Calculated properties

According to DFT (r2SCAN), Mg$_{5}$Ag$_{3}$ in Cmmm (remark: doubtful: the k-mesh, or the interpolation on it, may be too coarse) has a lattice constant a of 6.830 Å, a lattice constant b of 9.449 Å and a lattice constant c of 4.671 Å.